## clean (010) face of orthorhombic NiSi (Pnma, shortest axis b), surface Ni atom (bonded to H and 4 Si, and to Si of the adsorbate; 0.2 Å above the adsorbate-free surface's top heavy atom; one of 2 alike) beside intact adsorbed trisilylamine, coverage 0.89 per nm²
RPBE ΔSCF on r2SCAN+rVV10 geometries results
remark: its lab check passed, but had no case like this; the thin slab distorts; the surface is metastable, as it has a lower form; partly dissociated, with a bond stretched by over 18%; at best metastable, as a reacted form is lower
Ni 2p3/2 binding energy shift relative to the substrate peak: 0.01 eV